Calculated properties

CaGaO2Br [C2/m, no. 12] by r²SCAN => effective mass of electrons 0.39 m_0
C19H15ClN2O [P-1, no. 2] by r²SCAN+rVV10 => effective mass of electrons 7.60 m_0
ordered Ba0.5Sr0.5HfO3 [I-42m, no. 121] by r²SCAN => effective mass of electrons 0.62 m_0
BiTiO3Cl [C2/m, no. 12] by r²SCAN+rVV10 => effective mass of electrons 3.00 m_0
TiO2 [C2/m, no. 12] by r²SCAN => effective mass of electrons 2.00 m_0 [experiment: TiO2 (anatase, I41/amd): electron mass = 1 m_e (approximate)]
CoPO4 [Pca21, no. 29] by r²SCAN+U => effective mass of electrons 12.00 m_0
ordered Cd0.5Zn0.5O [P-4m2, no. 115] by r²SCAN => effective mass of electrons 0.11 m_0
Cs2ZrAs2 [Ibam, no. 72] by r²SCAN+rVV10 => effective mass of electrons 1.40 m_0
AcAlWO6 [P-31c, no. 163] by r²SCAN => effective mass of electrons 1.50 m_0
ordered Rb0.5Li0.5LaSe2 [Cmcm, no. 63] by r²SCAN+rVV10 => effective mass of electrons 0.72 m_0
Na3HoBr6 [R3] by r²SCAN+rVV10 => effective mass of electrons 3.60 m_0
LiGa2NbO6 [C2/c, no. 15] by r²SCAN => effective mass of electrons 1.80 m_0
K5UO5 [C2/m] by r²SCAN+U => effective mass of electrons 0.94 m_0
CsMnP [P4/nmm, no. 129] by r²SCAN+rVV10 => effective mass of electrons 0.62 m_0
K3AmO4 [P2/c, no. 13] by r²SCAN => effective mass of electrons 6.20 m_0
Cs2AmCl8 [C2/m] by r²SCAN+rVV10 => effective mass of electrons 24.00 m_0
C22H20N6O10Zn [P-1] by r²SCAN+rVV10 => effective mass of electrons 2.50 m_0
EuB2O4Cl [P-1, no. 2] by r²SCAN => effective mass of electrons 35.00 m_0
ZrVSi2O7 [C2, no. 5] by r²SCAN+U => effective mass of electrons 3.50 m_0
CrF5 [C2/c, no. 15] by r²SCAN+U+rVV10 => effective mass of electrons 6.20 m_0
Ba2ZnSb2 [Cmc21, no. 36] by r²SCAN+rVV10 => effective mass of electrons 0.34 m_0
orthorhombic Ru2Si3 by r²SCAN => effective mass of electrons 1.10 m_0 [experiment: electron mass = 3.9 m_e (orthorhombic, derived from temperature dependence of transport, Hall mobility and Seebeck)]
Dy2S3 [Pnma, no. 62] by r²SCAN => effective mass of electrons 0.46 m_0
NaNi2AtO6 [R3, no. 146] by r²SCAN+U => effective mass of electrons 0.60 m_0